Computed values

With DFT (PBEsol), we obtain for TaS2F in Imma a bulk modulus of 96 GPa.